Simulation summary

formula	symmetry	case	theory	remark	result
Hf₆GeAs₂	P31m	Zr(Hf) (12-fold site), 1-in-18 replacement	PBEsol	-	substitution energy -0.10 eV
Zn₄Au₂EuSrGe₂	Amm2	-	MACE-MPA-0 (machine-learned potential)	-	S-wave velocity of the polycrystalline material 1.721 km s⁻¹; elastic-constant Debye temperature T_D 208.6 K
Nb2Te3	C2/m	(100) surface, 12.4 Å film	optB88-vdW	doubtful: it includes the strain energy of another functional's geometry	surface formation energy 0.13 J/m2
ZnBe₂Te₃	Cc	(010) facet, film thickness 18.3 Å	PBEsol+D3(BJ)	-	E_vac − E_VBM 5.18 eV